ZrMoN2 [P4/mmm] | r2SCAN meta-GGA (remark: doubtful: it includes the strain energy of another functional's geometry) | formation energy per atom: -1.07 eV/atom
NaYZr2O6 [Amm2] | MACE-MPA-0 (machine-learned potential) | formation energy per atom: -3.19 eV/atom
FeCl2, ultrathin sheet | GGA-PBEsol | formation energy per atom: -0.77 eV/atom
Ti3Nb [Pm-3m] | GGA-PBEsol (remark: doubtful: it includes the strain energy of another functional's geometry) | formation energy per atom: 0.10 eV/atom
ordered InAs0.5Sb0.5 [P-4m2] | vdW-DF-cx | formation energy per atom: -0.12 eV/atom
RbLiAu2 [P4/mmm] | GGA-PBEsol | formation energy per atom: -0.20 eV/atom
Nb4ZrN5 [Immm] | GGA-PBE | formation energy per atom: -1.16 eV/atom
CaSi2 [Fm-3m] | LAK | formation energy per atom: 0.73 eV/atom [measured: CaSi2 (C12, R-3m): formation enthalpy = -151 kJ/mol, or -0.522 eV/atom (298 K)]
PbSi3C2Ge2 [Amm2] | GGA-PBE (remark: doubtful: it includes the strain energy of another functional's geometry) | formation energy per atom: 0.51 eV/atom
Cr3GaP [Pm-3m] | SevenNet-0 (machine-learned potential) | formation energy per atom: 0.17 eV/atom
Zr2PtNi [P4/mmm] | revPBE (remark: doubtful: it includes the strain energy of another functional's geometry) | formation energy per atom: -0.62 eV/atom
hexagonal ZrP | RPBE | formation energy per atom: -1.41 eV/atom
MnFeCo2 [I-4m2] | GGA-PBE (remark: not the ground state) | formation energy per atom: 0.09 eV/atom
orthorhombic Cu3Ge | r2SCAN+D3(BJ) (remark: doubtful: it includes the strain energy of another functional's geometry) | formation energy per atom: 0.00 eV/atom
MnCu [R-3m] | r2SCAN meta-GGA (remark: doubtful: it includes the strain energy of another functional's geometry) | formation energy per atom: 0.54 eV/atom
ordered GaP0.5As0.5 [R3m] | DFT-LDA | formation energy per atom: -0.35 eV/atom
TaAlN2 [P-6] | MACE-MPA-0 (machine-learned potential) | formation energy per atom: -0.75 eV/atom
Tm2Fe17C3 [R-3m] | GGA-PBE | formation energy per atom: -0.09 eV/atom
Co2GeWO7 [Cm] | GGA-PBE (remark: doubtful: it includes the strain energy of another functional's geometry) | formation energy per atom: -1.40 eV/atom
InSc3O6 [R3] | MACE-MPA-0 (machine-learned potential) | formation energy per atom: -3.18 eV/atom
ZnSe2O5 [Pbcn] | RPBE (remark: doubtful: it includes the strain energy of another functional's geometry) | formation energy per atom: -0.48 eV/atom [measured: formation enthalpy = -888.3 kJ/mol, or -1.151 eV/atom (298 K, approximate, derived from dissolution enthalpy, acid solution calorimetry)]
Pb4SnS5 [Immm] | r2SCAN meta-GGA | formation energy per atom: -0.62 eV/atom
TiWN2 [P-6m2] | SevenNet-0 (machine-learned potential) | formation energy per atom: -0.98 eV/atom
ZrTiGe2 [Pmmn] | GGA-PBEsol | formation energy per atom: -0.61 eV/atom